{"compound": "rhombohedral MnIr2Al4", "space_group": "R-3m", "method": "r2SCAN", "magnetization M [μB/atom]": 0.48}
{"compound": "La2Al2Si3", "space_group": "C2/m", "method": "r2SCAN", "volume [Å³/atom]": 23.2}
{"compound": "Nb3Co", "space_group": "Pm-3n", "system": "(110) surface", "method": "r2SCAN", "γ_surf [J m-2]": 2.67}
{"compound": "rhombohedral TlTmTe2", "space_group": "R-3m", "method": "r2SCAN", "lattice thermal conductivity κa at 300 K from r2SCAN BTE calculations [W/m-K]": 1.05, "lattice contribution to the thermal conductivity along b at 300 K (Boltzmann transport, r2SCAN meta-GGA) [W/m-K]": 1.05, "c-axis lattice thermal conductivity at 300 K from the Boltzmann transport equation with r2SCAN [W/m-K]": 0.79, "mean free path above which phonons carry half of the heat at 300 K (Boltzmann transport, r²SCAN) [nm]": 10.7, "average LTC at 300 K excluding isotope scattering, from r2SCAN Boltzmann transport calculations [W/m-K]": 0.97, "relative weight of four-phonon processes in the scattering of heat-conducting phonons at 300 K (r2SCAN Boltzmann transport) [%]": 21.7}
{"compound": "Ag2GaAlO4", "space_group": "C2/m", "method": "HSE06", "theoretical minimum direct band gap [eV]": 2.84}
{"compound": "ilmenite-type MgSnO3", "space_group": "R-3", "system": "wavelength: 213, thickness: 1200, diameter: 40, bias: 3, gap: HSE06, bands: semilocal, electron mobility: 85", "method": "a device simulation on DFT inputs", "remark": "with an input set by hand", "μn (photodiode) [cm²/(V s)]": 85.0}
{"compound": "orthorhombic AgInTeSe", "space_group": "I2_12_12_1", "method": "Boltzmann equation in r²SCAN+rVV10", "off-diagonal share of the lattice thermal conductivity at 300 K from r2SCAN Boltzmann transport [%]": 15.25, "κL anisotropy (max/min) at 300 K from the r²SCAN phonon BTE": 1.21, "lowest directional κL at 300 K (r2SCAN, phonon BTE) [W/m-K]": 0.63, "mean phonon Γ/ω at 300 K (r2SCAN BTE) [%]": 6.56, "lattice thermal conductivity (κxx + κyy + κzz)/3 at 300 K (r2SCAN, BTE) [W/m-K]": 0.69}
{"compound": "Nb2Ru6B", "space_group": "Fm-3m", "method": "G₀W₀@r²SCAN", "hot-electron lifetime at 2 eV (G0W0) [fs]": 11.6, "G0W0 electron inelastic mean free path at 2 eV [nm]": 3.2, "G0W0 electron inelastic mean free path at 5 eV [nm]": 1.0, "τh at 2 eV (G₀W₀) [fs]": 5.6, "G0W0 hole inelastic mean free path at 2 eV [nm]": 1.8}